Calculated properties

melt-quenched amorphous InGaZnO₄ (quench rate 270 K/ps), Ga atom (neighbours O at 1.85, 1.89, 1.95 and 2.03 Å; H at 1.74 Å; nearest metal Ga at 2.88 Å; 1.74 Å from the defect) at an O vacancy holding two H (charge 0; as two H on metals; the missing O was bonded to 2 In and 2 Ga; nearest metals Ga at 1.8 Å, In at 2.1 Å, Ga at 2.4 Å, In at 2.5 Å and In at 3.6 Å)
functional: r2SCAN meta-GGA
remark: such values missed their lab check; a learned potential made the glass
quadrupole interaction constant C_Q of the ⁷¹Ga nucleus: -5.7 MHz
EFG asymmetry parameter η: 0.81